- zinc-blende GaP (F-43m), Cd on Ga's site next to Cd on Ga's site, charge -1, spin 1/2, about C2v symmetry, nucleus: P with 4 Ga at 2.35 to 2.36 Å, 6.61 Å from the atom with the most spin, mean of 4 alike: r²SCAN on HSE06 geometries (remark: the isotropic part lacks core polarization) isotropic hfcc a(³¹P) 10.4 MHz, b(³¹P) (A∥ = a + 2b) 5.90 MHz
- InP (indium phosphide), point defect Mn(In), charge -1, spin 5/2, about Td symmetry, nucleus: P with 4 In at 2.56 Å, 10.55 Å from the atom with the most spin, mean of 12 alike: DFT-HSE06 (remark: the isotropic part lacks core polarization) isotropic hfcc a(³¹P) 0.61 MHz, b(³¹P) (A∥ = a + 2b) 0.06 MHz